First-principles data

According to r2SCAN+rVV10, the reaction O-H* + Hf(OiPr)4 → O-Hf(OiPr)3* + iPrOH (Hf(OiPr)4 = tetraisopropoxohafnium) on amorphous MoO3 with an OH density of 4.1 nm⁻², as a model of native Mo oxide (in-plane cell area 1.46 nm²) (remark: not checked against measurements; one patch of a glass that a learned potential made) has an energy of the adsorbed products relative to the separated reactants of -1.94 eV, an overall reaction energy, separated reactants to separated products of -0.98 eV and a desorption energy of the gaseous by-product of 0.96 eV.
According to RPBE, adsorbed H2O on the clean (001) surface of C54-TiSi2 (molecularly adsorbed at 0.64 per nm²) (remark: not checked against measurements; the thin slab distorts; the surface is metastable, as it has a lower form) has an adsorption energy, defined as E(adsorbate/surface) − E(surface) − E(free adsorbate) of -0.56 eV.
At the r2SCAN-D4//ωB97X-D3(BJ) level, the gas-phase dissociative ionization e⁻ + SnHEt3 → SnEt3⁺ + H + 2 e⁻ (remark: not checked against measurements) shows a thermodynamic threshold (T = 0 K) of 9.25 eV.
According to r2SCAN + SOC + Boltzmann transport with a constant relaxation time, the Y-Ru compound Y5Ru2 in C2/c, no. 15 (r2SCAN-optimized geometry with lattice parameters b < c < a) (remark: the same calculation in r2SCAN missed its lab check on Hall coefficients for a constant mean free path) has a low-field ordinary Hall constant at 295 K, averaged over field directions (positive if hole-like) of -12.0 ×10⁻¹⁰ m³/C.
According to r2SCAN+rVV10//rev-vdW-DF2, the reaction CuI* + Al* → AlI* + Cu* on Cu(111) (remark: this method puts whole depositions too far uphill) has a ΔEr (each adsorbed species calculated separately) of -0.10 eV.
According to transition-state theory on rev-vdW-DF2//r2SCAN+rVV10, the reaction MoCl5 → MoCl4* + Cl* at a full inhibitor layer of butanethiol (bound by BuSH + OH* → C4H9S* + H2O; 3.3 per nm²) on a-HfO2 with a surface OH coverage of 6.7 per nm² (1.19 nm² slab cell, gas phase at 10 Pa) (remark: not checked against measurements; from a constrained structure, not a true saddle; one patch of a glass that a learned potential made; other bonds change too; the product can fall back, so it assumes a further step that takes 1 s; with estimated vibrations) has a log10 of the site-normalized net reaction rate in s⁻¹ at 250 °C, with competing channels neglected of -9.1, a log10 of the site-normalized net reaction rate in s⁻¹ at 400 °C, with competing channels neglected of -10.2 and a log10 of the site-normalized net reaction rate in s⁻¹ at 550 °C, with competing channels neglected of -10.8.
According to transition-state theory on HSE06-D3(BJ)//r2SCAN+rVV10, the reaction N-H* + Hf(MeCp)2Me2 → N-Hf(MeCp)Me2* + MeCpH (Hf(MeCp)2Me2 = dimethylbis(methylcyclopentadienyl)hafnium) on NH2/NH-terminated amorphous Si3N4 (4.3 NH2/nm², 4.3 NH/nm²) (2.33 nm² slab cell, gas phase at 10 Pa) (remark: r2SCAN+rVV10 missed its lab check on sticking probabilities; its edge-sharing tetrahedra may be unusually reactive; one patch of a glass that a learned potential made; the slab has a lower form; with estimated vibrations) has a lg(k/s⁻¹) for the reaction starting from the adsorbed state, 250 °C of -6.5.
According to ωB97M-V//r2SCAN+rVV10, atomic Cl adsorbed on hydroxylated monoclinic ZrO2(001), with 7.5 bridging OH per nm² (coverage 0.93 per nm²) (remark: not checked against measurements) has an adsorption energy, defined as E(adsorbate/surface) − E(surface) − E(free adsorbate) of -0.95 eV and an adsorption energy relative to ½ Cl2 of 0.30 eV.
At the RPBE//rev-vdW-DF2 level, the dissociation of adsorbed AlCl2F into adsorbed AlClF and Cl on the Al/Rh-terminated RhAl(110) surface (remark: the saddle has no imaginary mode on a rigid slab) shows a barrier height from the adsorbed reactant to the transition state of 0.23 eV and an ETS − E(gas-phase reactant) of -0.92 eV.
According to HSE06 on r2SCAN geometries, an O atom (neighbours Ga at 1.83 Å (which has 3 O), Zn at 1.94 Å (4 O), Zn at 1.97 Å (4 O); 2.73 Å from the defect) at an O vacancy (charge +1; the missing O was bonded to 1 In, 1 Ga and 2 Zn; nearest metals Zn at 1.8 Å, Ga at 1.9 Å, In at 2.2 Å, Zn at 2.4 Å and In at 3.4 Å) in amorphous 1:1:2 indium-gallium-zinc oxide (remark: a learned potential made the glass; it may ionize in a larger cell; this form is never the stable one in HSE06) has a s-projected atomic spin population (PAW sphere) of 0.006 electrons and a p spin population ρp inside the atom's PAW sphere of 0.056 electrons.
According to r2SCAN+rVV10, one Ag atom on defect-free freestanding single-layer 1T-SnS2 (as adsorbed) (remark: this method missed its lab check) has a distance from the sheet's mid-plane of 2.94 Å.
According to B2GP-PLYP-D3(BJ)//ωB97X-D3(BJ), the gas-phase dissociative ionization e⁻ + ZnMe(OAc) → Zn(OAc)⁺ + CH3 + 2 e⁻ (remark: not checked against measurements) has a thermodynamic threshold (T = 0 K) of 11.04 eV.